{"compound": "SiH2I2(ads) → SiHI2(ads) + H(ads) on Si-terminated Mo3Si(110)", "method": "RPBE//rev-vdW-DF2", "remark": "it probably has a faster way to split", "forward barrier E_a,fwd, referenced to the adsorbed reactant [eV]": 0.10, "E_TS − E(gas-phase reactant) [eV]": -0.81}
{"compound": "elementary reaction Ta(CH3O)(NH)* + H* → Ta(NH)* + CH3OH* on ε-TaN(10-11) with N termination", "method": "rev-vdW-DF2", "remark": "this method puts whole depositions too far uphill", "surface reaction energy ΔE, each adsorbate in its own cell [eV]": 1.99}
{"compound": "clean Si(100)-p(2×2) with buckled dimers", "system": "surface Si atom (bonded to 2 Si, and to F and N of the adsorbate; 0.4 Å below the adsorbate-free surface's top heavy atom) beside reacted NF3 (split into N (on Si) and 3 × F (on Si)), adsorbed at a surface density of 0.85 × 10¹⁴ per cm²", "method": "HSE06 ΔSCF on r²SCAN+rVV10 geometries", "remark": "other products may be lower", "Si 2p3/2 core ionization energy (relative to the vacuum level of the surface with no adsorbate, calibrated using one experimental peak) [eV]": 105.91, "Si 2p3/2 chemical shift referenced to the substrate's own Si 2p3/2 line [eV]": 1.62}
{"compound": "aqueous half-reaction [Ni(OH)3(H2O)3] + H⁺ + e⁻ ⇌ [Ni(OH)2(H2O)4]", "method": "ωB97M-V/SMD//B3LYP-D4 with no outer waters", "remark": "this method missed its lab check; the method's mean absolute error on like measurements is 0.49 V", "standard reduction potential E° versus the standard hydrogen electrode [V]": 1.85}
{"compound": "the gas-phase dissociative ionization e⁻ + InCl2(Me-amd) → InCl(Me-amd) + Cl⁺ + 2 e⁻", "system": "Me-amd: N,N'-dimethylacetamidinato", "method": "PBE0-D3(BJ)//ωB97X-D3(BJ)", "remark": "not checked against measurements", "thermodynamic threshold energy at 0 K [eV]": 16.96}
{"compound": "cubic iridium", "space_group": "No. 225", "system": "substitutional Co on the Ir site at the (111) intrinsic stacking fault", "method": "r2SCAN", "remark": "not checked against measurements", "segregation energy at the site closest to the fault plane (negative = bound) [eV]": -0.182}
{"compound": "amorphous Si3N4 with 4.3×10¹⁴ cm⁻² NH2 and 4.3×10¹⁴ cm⁻² NH", "system": "MoO2Br2 adsorbed on a full inhibitor layer of acetic acid (bound by AcOH + NH2* → C2H3O2* + NH3; 4.3 per nm²), surface cell area 1.16 nm²", "method": "r²SCAN+rVV10", "remark": "one patch of a glass that a learned potential made; the slab has a lower form", "d(O_ads–H_surf), shortest [Å]": 2.04, "d(Mo_ads–N_surf), shortest [Å]": 2.25, "precursor Mo height relative to the top of the undisturbed layer (highest heavy atom) [Å]": -0.9, "Bader net charge of the adsorbate [e]": -0.20}
{"compound": "OH-terminated amorphous TiO2 (4.1 OH nm⁻²)", "system": "bis(ethylcyclopentadienyl)ruthenium adsorbed on a full inhibitor layer of 3-hexyne (bound by hexyne + H* → C6H11*; 2.7 per nm²), less one molecule per cell,, surface cell area 1.46 nm²", "method": "HSE06-D3(BJ)//r²SCAN+rVV10", "remark": "not checked against measurements; one patch of a glass that a learned potential made", "adsorption energy for molecular (undissociated) adsorption, negative if favourable [eV]": -1.18}
{"compound": "atomic F adsorbed on fluorinated α-Al2O3(0001), with 15.3 bridging F per nm²", "system": "coverage 0.73 per nm²", "method": "r²SCAN+rVV10", "remark": "the gap nearly closes, so it's sensitive to the cell and method; a bond of the surface opens", "shortest bond from adsorbate F to surface Al [Å]": 1.62}
{"compound": "the gas-phase dissociative ionization e⁻ + C2H4 → CH2⁺ + CH2 + 2 e⁻", "system": "parent molecule: ethylene", "method": "ωB97M-V//ωB97X-D3(BJ)", "thermodynamic threshold energy at 0 K [eV]": 17.73}
{"compound": "MoO2(NH)Br* → MoO2(NH)* + Br* on the Mo/N-terminated β-Mo2N(001) surface", "method": "optB88-vdW//rev-vdW-DF2", "remark": "the same calculation in rev-vdW-DF2 missed its lab check; the program warned about an electronic state", "forward barrier E_a,fwd, referenced to the adsorbed reactant [eV]": 0.07}
{"compound": "the gas-phase reaction ZrF4 + H2O → ZrF3(OH) + HF", "method": "PBE0-D3(BJ)", "remark": "not checked against measurements; the saddle lies below the separated products; the barrier from the reactants' complex may be much higher", "ΔH^‡ at 298 K for one step, referenced to isolated reactants [kJ/mol]": 5.5, "ΔS^‡ of the elementary step at 298 K and 1 bar, vs. separated reactants [J/(mol K)]": -130}